At the DD-RSH-CAM level, interstitial H in half-Heusler YPdSb in F-43m shows a (0/−1) acceptor level above the valence band of 0.01 eV and a (0/−1) acceptor level below the conduction band of 0.27 eV.
According to DFT (r2SCAN), a DyNiSb$_{2}$(101) slab in P4/nmm (Sb termination above NiSb) has a surface energy of 0.81 J m-2.
At the hybrid DFT (HSE06) level, antisite vanadium on the Mg sublattice in alpha-magnesium pyrovanadate (site 4e at 0.15 0.12 0.46) shows a (+3/+2) triple donor level above the valence band of 0.32 eV, a (+3/+2) triple donor level below the conduction band of 4.46 eV, a (+2/+1) double donor level above the valence band of 1.68 eV, a (+2/+1) double donor level below the conduction band of 3.10 eV, a (+1/0) donor level above the valence band of 3.56 eV and a (+1/0) donor level below the conduction band of 1.22 eV.
According to hybrid DFT (HSE06), a Se self-interstitial (Se$_\text{i}$) in B1 barium selenide (remark: further charges may be stable) has a (+2/0) transition level above the valence band of 0.41 eV, a (+2/0) transition level below the conduction band of 2.39 eV, a (0/−2) transition level above the valence band of 2.61 eV and a (0/−2) transition level below the conduction band of 0.20 eV.
At the hybrid DFT (HSE06) level, Zn on the Ga site next to Si on the Ga site (Zn$_\text{Ga}$–Si$_\text{Ga}$) in CuAu-I ordered InGaAs$_{2}$ in P-4m2 (an ordered alloy) shows a binding energy (Fermi level at the valence band maximum, positive = bound) of 0.30 eV, a binding energy (Fermi level in the middle of the gap, positive = bound) of 0.30 eV, a binding energy (Fermi level at the conduction band minimum, positive = bound) of 0.30 eV and a binding energy (neutral defects, positive = bound) of 0.93 eV.
According to DFT (r2SCAN), a zinc metaborate(010) slab in C2/c (Zn termination above 2 O, from the bulk band edges) has an ionisation energy of 7.15 eV.
According to hybrid DFT (HSE06), a GaAl(BO$_{3}$)$_{2}$(01-12) slab in R-3 (half a layer of B$_{2}$O$_{2}$ termination above 2 O, from the bulk band edges) has an EA of 2.65 eV.
According to r²SCAN with HSE06 band edges, Mg on the Sc site (Mg$_\text{Sc}$) in monoclinic wolframite scandium niobate (remark: further charges may be stable) has a (+3/0) transition level above the valence band of 0.78 eV, a (+3/0) transition level below the conduction band of 4.35 eV, a (0/−1) acceptor level above the valence band of 0.94 eV and a (0/−1) acceptor level below the conduction band of 4.19 eV.